Calculated properties

According to PET-OMat-S (machine-learned potential), a gold substitutional on iridium (site 2 of 4) in La-Ir-In compound La3Ir8In (Cm, no. 8) (1/24 substitution) (remark: doubtful) has a substitution energy E_sub of -0.11 eV. At the optPBE-vdW level, a cobalt substitutional on nickel (next to 8 Ni and 4 Ti) in Ti-Ni compound Ti3Ni13 (P-6m2, no. 187) (1/39 substitution) (remark: doubtful: it includes the strain energy of another functional's geometry) shows a substitution energy E_sub of 0.34 eV. At the PET-OMAD-S (machine-learned potential) level, CdBe2Se2S (Cc, no. 9) shows an E_f of -0.76 eV per atom. At the r2SCAN level, a neutral In vacancy in V6PtIn (Pm-3) (32-atom cell, from the pure elements) shows an E_form of 2.82 eV. According to r2SCAN, a (100)-oriented surface of Co-Cu compound Co3Cu4 (I4mm, no. 107) (d_slab = 3.7 Å) has a surface energy per unit area of 2.15 J/m2. At the HSE06 level, a cadmium substitutional on copper in LiLa2CuO2S2 (P-4m2, no. 115) (1/4 substitution) shows a calculated widest DOS gap near the Fermi level EF of 2.365 eV and a calculated energy gap between occupied and unoccupied states of 0.000 eV. According to r2SCAN, hafnium cobalt germanide (Hf3CoGe2) (Pnma, no. 62) has an a-axis lattice constant of 10.57 angstrom, a b-axis length of 3.855 angstrom, a cell parameter along the c axis of 10.42 angstrom, a density ρ of 11.57 g/cm³, a ⟨dNN⟩ of 2.506 angstrom and a shortest interatomic distance d_min of 2.362 angstrom. According to r2SCAN+SOC, the (10-10) surface of BaRh2In (R-3m) (8.0 Å film) has an electronic density of states near the Fermi level (within about 0.2 eV) of 0.579 states/eV per atom. According to HSE06, a neutral iron antisite on the silver site (site 2 of 2) in iron silver zinc oxide (FeAg2ZnO4) (P2/m, no. 10) (32-site supercell, all Δμ = 0 relative to the elemental phases) (remark: doubtful: it includes the strain energy of another functional's geometry) has an E_form of -2.15 eV. According to HSE06, the (001) surface of Ba2GeO4 (I4/mmm) (12.9 Å film) has an electron affinity of 0.64 eV. According to PET-OMat-S (machine-learned potential), an aluminum substitutional on boron in iron rhodium boride (Fe2Rh6B) (Fm-3m, no. 225) (1/4 substitution) has a substitution energy E_sub of 3.38 eV. At the PBEsol level, rocksalt scandium monosulfide shows a νH of 0.277, a longitudinal sound velocity vl (polycrystalline) of 7.091 km s⁻¹, a polycrystalline transverse sound velocity of 3.937 km s⁻¹ and a θD from elastic constants of 506.7 K. According to HSE06, GdVO4 (I41/amd) has a calculated widest DOS gap near the Fermi level EF of 4.551 eV, a calculated energy gap between occupied and unoccupied states of 4.551 eV and a maximum site-projected spin moment of 6.949 μB. At the PET-OMAD-S (machine-learned potential) level, the (010) surface of HfZr2N (Immm) (4.4 Å film) shows a surface energy per unit area of 1.55 J/m2. According to PBEsol, plutonium nickel silicide (PuNi2Si2) (I4/mmm, no. 139) has an electronic density of states near the Fermi level (within about 0.4 eV) of 1.716 states/eV per atom and a maximum site-projected spin moment of 4.693 μB. At the r2SCAN level, WPO4F (C2/c, no. 15) shows an a-axis lattice constant of 7.009 angstrom, a b-axis length of 7.933 angstrom and a cell parameter along the c axis of 7.450 angstrom. At the HISS level, a neutral vacant tantalum site (site 1 of 2) in hafnium tantalum niobium carbide (HfTa2Nb3C6) (P3m1, no. 156) (supercell of 48 atoms) shows an electronic density of states near the Fermi level (within about 0.4 eV) of 0.230 states/eV per atom. At the BEEF-vdW level, a neutral vacant oxygen site (site 3 of 4) in barium aluminum oxide (BaAl4O7) (C2/c, no. 15) (48-site supercell, all Δμ = 0 relative to the elemental phases) (remark: doubtful: it includes the strain energy of another functional's geometry) shows an E_form of 6.00 eV. At the r2SCAN+rVV10 level, a (001)-oriented surface of Fe-Rh-Al compound FeRh2Al8 (Immm, no. 71) (d_slab = 10.7 Å) (remark: not the ground state; doubtful: the k-mesh, or the interpolation on it, may be too coarse) shows a vacuum work function of 4.66 eV. According to r2SCAN+SOC, a (100)-oriented surface of Sr-Mg-Pt-In compound SrMg2PtIn (I4mm, no. 107) (d_slab = 10.9 Å) has a vacuum work function of 3.24 eV. At the MACE-MPA-0 (machine-learned potential) level, a cobalt substitutional on iridium (site 2 of 3) in yttrium iron iridium phosphide (Y2FeIr4P3) (C222, no. 21) (1/12 substitution) shows a substitution energy E_sub of 0.15 eV. At the PBEsol level, the (110) surface of RhCo2Al3 (P4/mmm) (6.1 Å film) shows an electronic density of states near the Fermi level (within about 0.2 eV) of 0.741 states/eV per atom. At the PBEsol level, a cobalt substitutional on copper in Ag2CuSiS4 (I-4, no. 82) (1/4 substitution) shows an a-axis lattice constant of 5.503 angstrom, a cell parameter along the c axis of 10.27 angstrom, a mean distance between the dopant and its 4 nearest neighbours of 2.195 angstrom and a change in cell volume per atom of -0.218 %. At the HSE06 level, a (11-20)-oriented surface of indium chromium oxide (InCrO2) (R-3m, no. 166) (d_slab = 4.5 Å) shows a maximum site-projected spin moment of 2.617 μB. According to SevenNet-0 (machine-learned potential), Sr4Ni4Sn2SiGe5 (Cm) has an E_f of -0.53 eV per atom. According to r2SCAN, a (100)-oriented surface of barium palladium copper antimonide (BaPdCuSb2) (P4/nmm, no. 129) (d_slab = 7.0 Å) has a vacuum work function of 3.96 eV. According to r2SCAN, a neutral selenium antisite on the silicon site in Ba2SiSe5 (Cm, no. 8) (supercell of 32 atoms) has an average nearest-neighbor outward relaxation at the defect site of 0.170 angstrom and a largest displacement magnitude among host-lattice atoms of 0.777 angstrom. According to r2SCAN+D3(BJ), a 2D form of hafnium titanium selenide (Hf2TiSe6) has an electron affinity of 5.24 eV. At the vdW-DF2 level, a neutral gallium interstitial in Ga5AlAs5Sb (Pm, no. 6) (24-site supercell, all Δμ = 0 relative to the elemental phases) (remark: doubtful: it includes the strain energy of another functional's geometry) shows an E_form of 3.26 eV. According to PBEsol, Heusler YAg2In(110) surface (d_slab = 7.3 Å) has a vacuum work function of 3.84 eV. At the HSE06 level, a (110)-oriented surface of Ba-In-Bi compound BaIn3Bi2 (C2/m, no. 12) (d_slab = 5.3 Å) (remark: doubtful: it includes the strain energy of another functional's geometry) shows a surface energy per unit area of 0.34 J/m2. At the PBEsol level, Ti substituting for Zr (next to 3 N) in Zr3CN (R3m) (1 in 21) shows a substitution energy E_sub of 0.14 eV.